DFT results

211 MAX phase V2AlC; r2SCAN; density: 4.95 g/cm³; energy above competing phases: -43 meV/atom; cohesive energy: 5.73 eV/atom; states at Fermi level: 0.59 per eV per atom; vs measured: density = 4.87 g/cm³ (theoretical density from lattice parameters)
MgZrTe2I2 [P-3m1]; r²SCAN+D4; magnetic moment: 0.0 μB per atom